First-principles data

1. AgSe5 (Cc): r2SCAN+rVV10 ρ × λ (worst axis) 170 ×10⁻¹⁶ Ω m²
2. YTi2Pd8 (C2/m): r²SCAN per-atom electron population of the occupied Y(4d) states 2.0, EF-referenced center of mass of the occupied Y 4d partial DOS -2.80 eV, per-atom electron population of the occupied Ti(3d) states 2.6, EF-referenced center of mass of the occupied Ti 3d partial DOS -2.55 eV, per-atom electron population of the occupied Pd(4d) states 9.3, EF-referenced center of mass of the occupied Pd 4d partial DOS -3.16 eV
3. Nb2VMo8 (P1): r²SCAN unscreened Drude ħω_p 6.84 eV, smallest eigenvalue of the unscreened plasma frequency tensor 6.35 eV, first (lowest) plasmon energy 11.12 eV, −ε′/ε″ (633 nm) 0.09, total solar absorptance of an opaque surface 33 %, light transmittance τv of a 10 nm layer 14 %
4. Ca6GaAl (I4/mmm): r²SCAN σ_abs/V for a small spherical nanoparticle in water at λ = 400–700 nm 49 μm²/μm³, σ_abs/V for a small spherical nanoparticle in water at λ = 700–1350 nm 5.3 μm²/μm³
5. tantalum ditelluride (P-6m2): r2SCAN+rVV10 closest Ta–Te contact distance 2.79 Å
6. MgAl2 (P63/mmc): r²SCAN Im ε_inter at ħω = 0.5 eV 240, Im ε_inter at ħω = 0.75 eV 140, Im ε_inter at ħω = 1 eV 82, Im ε_inter at ħω = 1.25 eV 55, Im ε_inter at ħω = 1.5 eV 41, Im ε_inter at ħω = 2 eV 23
7. K2PbVCl6 (P-1): HSE06 calculated energy gap 3.57 eV
8. Co2AgZn9 (P4/mmm): r²SCAN (remark: metallic, and in good metals electrons carry most of the heat) B/G 2.42, longitudinal elastic wave velocity (vl) 4.58 km/s, shear-wave speed cs 2.36 km/s, mean sound velocity vm 2.65 km/s, θ_Debye 332 K, lower limit of lattice thermal conductivity 0.92 W/m-K
9. Ti4FeCo3 (P4/mmm): r²SCAN avg. Bader charge (Ti) 1.31 e, avg. Bader charge (Fe) -1.29 e, avg. Bader charge (Co) -1.31 e
10. Sr4Zr3O10 (I4/mmm): r2SCAN shifted to the HSE06 gap n(E ⊥ c) at 589 nm 1.97, refractive index along the c axis at 589 nm 1.99
11. CoCrRuO6 (P42nm): r2SCAN+U unsigned quadrupole coupling constant (QCC) of Cr 17.6 MHz, Cr NQR frequency ν_NQR (highest line) 9.58 MHz, electric field gradient Vzz at Ru 20.7 ×10²¹ V/m², Ru quadrupolar asymmetry parameter ηQ 0.51, unsigned quadrupole coupling constant (QCC) of Ru 230 MHz, Ru NQR frequency ν_NQR (highest line) 65.9 MHz
12. Ti4RhIr3 (I4/mmm): r²SCAN CIELAB lightness 79, a* value -1, colour coordinate b* 1, colour coordinate C* (CIELAB) 2